[ωB97M-V/SMD//B3LYP-D4] sixth intermediate in the aqueous cleavage of the Si-N bond of SiF2-NH in the ring SiF2NH(SiH2NH) (a cluster model of silicon nitride) by water (helped by H3PO4), 3 further explicit waters, etchant at 1 mol/L, associative path; at this point: adduct: Si-N Wiberg bond order (bond to the leaving group) = 0.35, intrinsic atomic orbital charge on the central Si = 1.93 e, intrinsic atomic orbital charge on the leaving N = -0.97 e, Si-O Wiberg bond order (new bond) = 0.72
[ωB97M-V/SMD//B3LYP-D4] sixth transition state in the aqueous cleavage of the Si-N bond of Si(NH2)2(OH)-N(SiH3)2 (a cluster model of silicon nitride) by two HF, 3 further explicit waters, etchant at 1 mol/L, its parts already together, associative path; at this point: Si-N breaks: Si-N Wiberg bond order (bond to the leaving group) = 0.12, intrinsic atomic orbital charge on the central Si = 1.88 e, intrinsic atomic orbital charge on the leaving N = -1.15 e
[ωB97M-V/SMD//B3LYP-D4] first intermediate formed when OH⁻ cleaves the Si-N bond of Si(OH)3-NHSiH3 (a silicon nitride model cluster) in water, 4 further explicit waters, etchant at 1 mol/L, associative path; at this point: adduct: Si-N Wiberg bond order (bond to the leaving group) = 0.69, intrinsic atomic orbital charge on the central Si = 1.81 e, intrinsic atomic orbital charge on the leaving N = -1.17 e
[ωB97M-V/SMD//B3LYP-D4] the fourth transition state in the aqueous cleavage of the Si-N bond of SiF3-NHSiH3 (a cluster model of silicon nitride) by F⁻, 2 further explicit waters, etchant at 1 mol/L, associative path; at this point: Si-N breaks: Si-N Wiberg bond order (bond to the leaving group) = 0.05, intrinsic atomic orbital charge on the central Si = 2.04 e, intrinsic atomic orbital charge on the leaving N = -1.02 e
[ωB97M-V/SMD//B3LYP-D4] H3O⁺ acid-hydrolysis intermediate of SiF3-N(CH3)2 (SiCN cluster) on the path to aqueous Si-N bond cleavage, 3 further explicit waters, etchant at 1 mol/L, associative path; at this point: adduct: Si-N Wiberg bond order (bond to the leaving group) = 0.45, intrinsic atomic orbital charge on the central Si = 2.01 e, intrinsic atomic orbital charge on the leaving N = -0.49 e, Si-O Wiberg bond order (new bond) = 0.69
[ωB97M-V/SMD//B3LYP-D4] aqueous HF2⁻ + SiF3-NHCH3 (SiCN cluster model), fourth transition state of Si-N bond cleavage, 3 further explicit waters, etchant at 1 mol/L, associative path; at this point: Si-N breaks: Si-N Wiberg bond order (bond to the leaving group) = 0.07, intrinsic atomic orbital charge on the central Si = 2.06 e, intrinsic atomic orbital charge on the leaving N = -0.67 e
[ωB97M-V/SMD//B3LYP-D4] the third transition state in the aqueous cleavage of the Si-N bond of SiF2-NH in the ring SiF2NH(SiH2NH)3 (a cluster model of silicon nitride) by water, 3 further explicit waters, in pure water, associative path; at this point: H transfer: Si-N Wiberg bond order (bond to the leaving group) = 0.62, intrinsic atomic orbital charge on the central Si = 1.87 e, intrinsic atomic orbital charge on the leaving N = -1.11 e
[ωB97M-V/SMD//B3LYP-D4] the first transition state in the aqueous cleavage of the Si-N bond of Si(NH2)2(OH)-NHSiH3 (a cluster model of silicon nitride) by HF, 2 further explicit waters, etchant at 1 mol/L, associative path; at this point: Si-O forms: Si-N Wiberg bond order (bond to the leaving group) = 0.75, intrinsic atomic orbital charge on the central Si = 1.78 e, intrinsic atomic orbital charge on the leaving N = -1.21 e, Si-O Wiberg bond order (forming bond) = 0.22
[ωB97M-V/SMD//B3LYP-D4] fourth transition state in the aqueous cleavage of the Si-N bond of Si(NH2)3-NHSiH3 (a cluster model of silicon nitride) by water (helped by H3PO4), 3 further explicit waters, etchant at 1 mol/L, associative path; at this point: H transfer: Si-N Wiberg bond order (bond to the leaving group) = 0.45, intrinsic atomic orbital charge on the leaving N = -0.93 e
[ωB97M-V/SMD//B3LYP-D4] the second intermediate in the aqueous cleavage of the Si-N bond of Si(OH)3-NHSi(NH2)3 (a cluster model of silicon nitride) by F⁻, 3 further explicit waters, etchant at 1 mol/L, associative path; at this point: adduct: Si-N Wiberg bond order (bond to the leaving group) = 0.35, intrinsic atomic orbital charge on the central Si = 1.85 e, intrinsic atomic orbital charge on the leaving N = -0.95 e, Si-F Wiberg bond order (new bond) = 0.48
[ωB97M-V/SMD//B3LYP-D4] the fourth transition state in the aqueous cleavage of the Si-N bond of Si(OH)3-NHSiH3 (a cluster model of silicon nitride) by water, 4 further explicit waters, in pure water, associative path; at this point: Si-N breaks: Si-N Wiberg bond order (bond to the leaving group) = 0.22, intrinsic atomic orbital charge on the central Si = 1.88 e, intrinsic atomic orbital charge on the leaving N = -0.96 e
[ωB97M-V/SMD//B3LYP-D4] the first intermediate in the aqueous cleavage of the Si-N bond of SiCl(OH)2-NHSiH3 (a cluster model of nitride with leftover Cl) by HO2⁻ (keeping its O-O bond), 3 further explicit waters, etchant at 1 mol/L, associative path; at this point: adduct: Si-N Wiberg bond order (bond to the leaving group) = 0.79, intrinsic atomic orbital charge on the central Si = 1.76 e, intrinsic atomic orbital charge on the leaving N = -1.18 e
[ωB97M-V/SMD//B3LYP-D4] second intermediate in the aqueous cleavage of the Si-N bond of SiCl(OH)2-NHSiH3 (a cluster model of nitride with leftover Cl) by OH⁻ with N(CH3)4⁺, 3 further explicit waters, etchant at 1 mol/L, its parts already together, associative path; at this point: adduct: Si-N Wiberg bond order (bond to the leaving group) = 0.42, intrinsic atomic orbital charge on the central Si = 1.75 e, intrinsic atomic orbital charge on the leaving N = -0.95 e
[ωB97M-V/SMD//B3LYP-D4] the second intermediate in the aqueous cleavage of the Si-N bond of SiF3-NHSiH3 (a cluster model of silicon nitride) by HF2⁻, 4 further explicit waters, etchant at 1 mol/L, associative path; at this point: adduct: Si-N Wiberg bond order (bond to the leaving group) = 0.58, intrinsic atomic orbital charge on the central Si = 2.04 e, intrinsic atomic orbital charge on the leaving N = -1.01 e
[ωB97M-V/SMD//B3LYP-D4] the second transition state in the aqueous cleavage of the Si-N bond of Si(NH2)2(OH)-NH2 (a cluster model of silicon nitride) by H2PO4⁻, 3 further explicit waters, etchant at 1 mol/L, associative path; at this point: Si-N breaks: Si-N Wiberg bond order (bond to the leaving group) = 0.12, intrinsic atomic orbital charge on the central Si = 1.83 e, intrinsic atomic orbital charge on the leaving N = -0.84 e
[ωB97M-V/SMD//B3LYP-D4] the third transition state in the aqueous cleavage of the Si-N bond of Si(SiH3)3-NHSiH3 (a cluster model of silicon-rich nitride) by F⁻, 3 further explicit waters, etchant at 1 mol/L, associative path; at this point: Si-N breaks (remark: the vibrations don't confirm a saddle): Si-N Wiberg bond order (bond to the leaving group) = 0.15, intrinsic atomic orbital charge on the central Si = 0.52 e, intrinsic atomic orbital charge on the leaving N = -1.01 e
[ωB97M-V/SMD//B3LYP-D4] TS2, aqueous hydrolysis of Si-N by water in the cluster Si(NH2)2(OH)-NHSiH3 (silicon nitride model), 1 further explicit water, in pure water, associative path; at this point: H transfer: Si-N Wiberg bond order (bond to the leaving group) = 0.49, intrinsic atomic orbital charge on the central Si = 1.77 e, intrinsic atomic orbital charge on the leaving N = -1.01 e
[ωB97M-V/SMD//B3LYP-D4] the first transition state in the aqueous cleavage of the Si-N bond of Si(NHSiH3)2(OH)-NHSiH3 (a cluster model of silicon nitride) by H2O2 (keeping its O-O bond), 3 further explicit waters, etchant at 1 mol/L, associative path; at this point: Si-O forms: Si-N Wiberg bond order (bond to the leaving group) = 0.55, intrinsic atomic orbital charge on the central Si = 1.77 e, intrinsic atomic orbital charge on the leaving N = -0.97 e, Si-O Wiberg bond order (forming bond) = 0.17
[ωB97M-V/SMD//B3LYP-D4] second transition state in the aqueous cleavage of the Si-N bond of Si(OH)2F-NHSiH3 (a cluster model of silicon nitride) by two HF, 3 further explicit waters, etchant at 1 mol/L, its parts already together, associative path; at this point: Si-N breaks: Si-N Wiberg bond order (bond to the leaving group) = 0.24, intrinsic atomic orbital charge on the central Si = 1.98 e, intrinsic atomic orbital charge on the leaving N = -0.97 e
[ωB97M-V/SMD//B3LYP-D4] Int2 (SiF3-N(CH3)2 + H3PO4, Si–N cleavage, SiCN cluster model, aq.), 3 further explicit waters, etchant at 1 mol/L, associative path; at this point: adduct: Si-N Wiberg bond order (bond to the leaving group) = 0.45, intrinsic atomic orbital charge on the central Si = 1.92 e, intrinsic atomic orbital charge on the leaving N = -0.48 e
[ωB97M-V/SMD//B3LYP-D4] the third transition state in the aqueous cleavage of the Si-N bond of Si(OH)2F-NHSiH3 (a cluster model of silicon nitride) by HO2⁻ (keeping its O-O bond), 3 further explicit waters, etchant at 1 mol/L, associative path; at this point: Si-N breaks: Si-N Wiberg bond order (bond to the leaving group) = 0.20, intrinsic atomic orbital charge on the central Si = 1.93 e, intrinsic atomic orbital charge on the leaving N = -0.98 e
[ωB97M-V/SMD//B3LYP-D4] third intermediate in the aqueous cleavage of the Si-N bond of Si(OSiH3)(NH2)2-NHSiH3 (a cluster model of silicon oxynitride) by H2F3⁻, 3 further explicit waters, etchant at 1 mol/L, associative path; at this point: adduct: Si-N Wiberg bond order (bond to the leaving group) = 0.65, intrinsic atomic orbital charge on the central Si = 1.82 e, intrinsic atomic orbital charge on the leaving N = -1.18 e
[ωB97M-V/SMD//B3LYP-D4] TS1 for cleavage of the Si–N bond of SiF3–NHSi(OH)3 (silicon nitride cluster model) by aqueous H3PO4, 3 further explicit waters, etchant at 1 mol/L, associative path; at this point: Si-O forms (remark: the vibrations don't confirm a saddle): Si-N Wiberg bond order (bond to the leaving group) = 0.83, intrinsic atomic orbital charge on the central Si = 2.06 e, intrinsic atomic orbital charge on the leaving N = -1.23 e, Si-O Wiberg bond order (forming bond) = 0.10
[ωB97M-V/SMD//B3LYP-D4] fourth intermediate in the aqueous cleavage of the Si-N bond of Si(NH2)2F-NHSiH3 (a cluster model of silicon nitride) by HF2⁻ with NH4⁺, 3 further explicit waters, etchant at 1 mol/L, its parts already together, associative path; at this point: adduct: Si-N Wiberg bond order (bond to the leaving group) = 0.62, intrinsic atomic orbital charge on the leaving N = -1.18 e, Si-O Wiberg bond order (new bond) = 0.58
[ωB97M-V/SMD//B3LYP-D4] intermediate 2 of the F⁻-induced Si-N bond cleavage of SiF3-NHBH2, a cluster model of SiBN, in water, 3 further explicit waters, etchant at 1 mol/L, associative path; at this point: adduct: Si-N Wiberg bond order (bond to the leaving group) = 0.60, intrinsic atomic orbital charge on the central Si = 1.95 e, intrinsic atomic orbital charge on the leaving N = -0.92 e, Si-O Wiberg bond order (new bond) = 0.36
[ωB97M-V/SMD//B3LYP-D4] first transition state in the aqueous cleavage of the Si-N bond of SiCl(OH)2-NHSiH3 (a cluster model of nitride with leftover Cl) by HF2⁻ with NH4⁺, 3 further explicit waters, etchant at 1 mol/L, its parts already together, associative path; at this point: Si-F forms and H transfer: Si-N Wiberg bond order (bond to the leaving group) = 0.81, intrinsic atomic orbital charge on the central Si = 1.72 e, intrinsic atomic orbital charge on the leaving N = -1.19 e, Si-F Wiberg bond order (forming bond) = 0.13
[ωB97M-V/SMD//B3LYP-D4] the third transition state in the aqueous cleavage of the Si-N bond of Si(NHSiH3)F2-NHSiH3 (a cluster model of silicon nitride) by water (helped by NH3), 3 further explicit waters, etchant at 1 mol/L, associative path; at this point: H transfer: Si-N Wiberg bond order (bond to the leaving group) = 0.39, intrinsic atomic orbital charge on the central Si = 1.87 e, intrinsic atomic orbital charge on the leaving N = -0.95 e
[ωB97M-V/SMD//B3LYP-D4] fifth transition state in the aqueous cleavage of the Si-N bond of SiF2-NH in the ring SiF2NH(SiH2NH)3 (a cluster model of silicon nitride) by HF, 3 further explicit waters, etchant at 1 mol/L, associative path; at this point: Si-N breaks: Si-N Wiberg bond order (bond to the leaving group) = 0.04, intrinsic atomic orbital charge on the central Si = 1.99 e, intrinsic atomic orbital charge on the leaving N = -1.03 e
[ωB97M-V/SMD//B3LYP-D4] third saddle point along the reaction path for Si–N bond rupture by HF in water-solvated SiF3-N(CH3)2 (cluster model for SiCN), 3 further explicit waters, etchant at 1 mol/L, associative path; at this point: Si-O forms: Si-N Wiberg bond order (bond to the leaving group) = 0.47, intrinsic atomic orbital charge on the central Si = 2.03 e, intrinsic atomic orbital charge on the leaving N = -0.49 e, Si-O Wiberg bond order (forming bond) = 0.06
[ωB97M-V/SMD//B3LYP-D4] TS2 (Si–N hydrolysis assisted by H3PO4, Si nitride model cluster SiF3-NHSi(OH)3, aqueous phase), 3 further explicit waters, etchant at 1 mol/L, associative path; at this point: H transfer: Si-N Wiberg bond order (bond to the leaving group) = 0.65, intrinsic atomic orbital charge on the central Si = 1.99 e, intrinsic atomic orbital charge on the leaving N = -1.13 e
[ωB97M-V/SMD//B3LYP-D4] second intermediate formed when the Si–N bond of the silicon nitride cluster model Si(OH)3–NHSi(NH2)3 is cleaved by acid hydrolysis with H3O⁺ in water, 3 further explicit waters, etchant at 1 mol/L, associative path; at this point: adduct: Si-N Wiberg bond order (bond to the leaving group) = 0.35, intrinsic atomic orbital charge on the central Si = 1.86 e, intrinsic atomic orbital charge on the leaving N = -0.96 e
[ωB97M-V/SMD//B3LYP-D4] first intermediate in the aqueous cleavage of the Si-N bond of Si(NH2)2(OH)-N(SiH3)2 (a cluster model of silicon nitride) by HF with H3PO4, 3 further explicit waters, etchant at 1 mol/L, its parts already together, associative path; at this point: adduct: Si-N Wiberg bond order (bond to the leaving group) = 0.66, intrinsic atomic orbital charge on the central Si = 1.75 e, intrinsic atomic orbital charge on the leaving N = -1.34 e